DFT results

VMnF$_6$ (space group R$\bar{3}$, rhombohedral); r2SCANh; formation energy from the elements: -3.2 eV/atom